BaTiO3 in the perovskite structure with 6 Ca and 6 Hf substituting for Ba and Ti, respectively, per 8 f.u., one SQS realization, cell and ions fully relaxed at 0 GPa, Cc, axes a_pc ≤ b_pc ≤ c_pc
functional: LDA
remark: not checked against measurements
lattice constant a: 3.948 Å
lattice constant b: 3.948 Å
lattice constant c: 3.971 Å
volume per formula unit: 61.90 Å³

Ti-substituted Zn0.67Mg0.33O in the zinc blende structure, 4.17% of cation sites, charge-balanced by empty cation sites (4.17% of cation sites), fully relaxed, single Zn28Mg16Ti2O48 SQS
functional: PBEsol
remark: not checked against measurements
lattice constant a: 4.568 Å

ZB Al0.75Sc0.25N containing 4.17% calcium and 4.17% silicon (cation basis), fully relaxed, single Al32Sc12Si2Ca2N48 SQS
functional: r2SCAN
remark: not checked against measurements
lattice constant a: 4.522 Å

rock salt ZnO with S on 2.08% of the anion sites, Zn48O47S supercell, zero stress
functional: r2SCAN
remark: not checked against measurements
lattice constant a: 4.286 Å

layered hexagonal phase of AlN containing zinc at 16.7% and hafnium at 16.7% of the cation sites, constrained to stay flat, pinned to the wurtzite polymorph's (0001) surface mesh, biaxial in-plane strain of -2%, cation disorder from a single Al32Zn8Hf8N48 SQS
functional: LDA
remark: not checked against measurements
lattice constant a: 3.129 Å
lattice constant c: 4.695 Å

perovskite (SrZrO3)_8 cell with Mg occupying 1 and W occupying 1 of the Zr positions, most stable configuration found, fully relaxed, P-1 symmetry, pseudocubic a ≤ b ≤ c
functional: LDA
remark: not checked against measurements
lattice constant a: 4.021 Å
lattice constant b: 4.026 Å
lattice constant c: 4.029 Å
volume per formula unit: 65.22 Å³
mean bond angle at the anions that join octahedra: 156.1 degrees
largest deviation of a cell angle from 90°: 0.4 degrees

Cd-substituted ZnO in the layered hexagonal phase, kept flat, with Cd at 25% cation-site occupancy, pinned to the wurtzite polymorph's (0001) surface mesh, biaxial in-plane strain of +3%, cation disorder from a single Zn36Cd12O48 SQS
functional: PBEsol
remark: not checked against measurements
lattice constant a: 3.420 Å
lattice constant c: 4.758 Å

zinc blende GaN with Be on 12.5% of the cation sites and Si on 12.5% of the cation sites, stress-free, one quasi-random Ga36Be6Si6N48 cell
functional: PBEsol
remark: not checked against measurements
lattice constant a: 4.393 Å

layered hexagonal phase of GaN containing calcium at 8.33% and niobium at 4.17% of the cation sites, constrained to stay flat, fully relaxed, single Ga42Ca4Nb2N48 SQS
functional: PBEsol
remark: not checked against measurements
lattice constant a: 3.380 Å
lattice constant c: 4.683 Å

Ca-site-substituted CaTiO3 in the perovskite structure (6 Pb per 8 f.u.), single SQS, fully relaxed, space group Pmm2, pseudocubic a ≤ b ≤ c
functional: r2SCAN+rVV10
remark: not checked against measurements; functionals give different forms of the perovskite cell
lattice constant a: 3.833 Å
lattice constant b: 3.833 Å
lattice constant c: 4.266 Å
volume per formula unit: 62.68 Å³
mean bond angle at the anions that join octahedra: 161.2 degrees

layered hexagonal phase of AlN containing zinc at 8.33% and zirconium at 8.33% of the cation sites, constrained to stay flat, pinned to the wurtzite polymorph's (0001) surface mesh, biaxial in-plane strain of -2%, cation disorder from a single Al40Zn4Zr4N48 SQS
functional: r2SCAN+rVV10
remark: not checked against measurements
lattice constant a: 3.101 Å
lattice constant c: 4.688 Å

layered hexagonal AlN (layers constrained to be planar) doped with 18.8% Be on the cation sublattice and charge-compensated by 6.25% vacancies on the N sublattice, fully relaxed, single Al39Be9N45 SQS
functional: r2SCAN
remark: not checked against measurements
lattice constant a: 3.270 Å
lattice constant c: 4.083 Å

layered hexagonal phase of GaN containing beryllium at 8.33% and tin at 8.33% of the cation sites, constrained to stay flat, fully relaxed, single Ga40Be4Sn4N48 SQS
functional: LDA
remark: not checked against measurements
lattice constant a: 3.263 Å
lattice constant c: 4.761 Å

gallium nitride (GaN) [F-43m, No. 216]
functional: RPBE
lattice constant a: 4.586 Å
measured: a = 4.51 Å (cubic)

zinc oxide (ZnO) [P6_3mc, No. 186], wurtzite, at a fixed hydrostatic pressure of 8 GPa
functional: r2SCAN
lattice constant a: 3.189 Å
lattice constant c: 5.132 Å